- ordered InTe0.5Se0.5 (Fmmm, No. 69), -0.75% biaxial strain in the (010) plane: SCAN+rVV10 volume 29.8 Å³/atom
- Ba5Ga6 (P-6m2, No. 187): DFT-r2SCAN volume 30.8 Å³/atom